crystal & space group & case & theory & remark & result \\
\hline
RbSc(SeO3)2 & P63mc & - & DFT (r2SCAN) & signs depend on the cell's orientation & second-order NLO tensor element d33 -1.04 pm/V; second-order NLO tensor element d31 -0.32 pm/V \\
SnNb2O6 & C2/c & O 1s core level, reference: IrO2, in space group 136 & DFT (r2SCAN) & - & VBM-referenced binding energy (BE) 529.09 eV; ΔBE -0.91 eV; initial-state core-level shift -1.94 eV; screening contribution to the core-level shift 1.03 eV \\